crystal	symmetry	case	method	remark	calculated band gap [eV]
Hf2VS3Se3	R3	-	rVV10	-	0.0
TaMo3	Cmcm	-	HSE	-	0.0
tetragonal MgH2	-	at 3 GPa	TM	-	4.0
BaBi2S6	P-31m	-	GW (G0W0 from HSE06)	-	1.3
ordered MoS0.5Se1.5	P-3m1	-	HSE	-	0.0
FeCu5Pt2	I4/mmm	-	rev-vdW-DF2	not the ground state	0.0
Ca2SnF8	C2/m	-	HSE	-	7.1
antiperovskite Mn4N	Pm-3m	+1.5% uniaxial strain along [001], other dimensions held	HSE	-	0.0
La2Mn2O3Te2	I4/mmm	on the lattice of La2Mn2O3Se2	GGA-PBEsol	-	0.0
KCoSe2	R3m	-	r2SCAN+rVV10	-	1.0
ordered Hf0.75Zr0.25Se1.25Te0.75	P3m1	on the lattice of Hf3TiSe5Te3	HSE	-	0.0
HfTi2InC	P4/mmm	-	HSE	-	0.0